Computed values

| Compound | Symmetry | Functional | Formation energy [eV/atom] |
|---|---|---|---|
| ordered K0.5Li0.5BiO3 | R32 | PBE | -0.96 |